When Ti3V2B6 (space group Cmmm) is calculated with DFT-r2SCAN (remark: metallic, and in good metals electrons carry most of the heat), the Pugh ratio (K/G) is 1.11, the longitudinal sound velocity is 10.5 km/s, the transverse speed of sound is 6.72 km/s, the vm is 7.39 km/s, the θ_Debye is 1042 K and the amorphous limit of the lattice thermal conductivity is 3.0 W/m·K.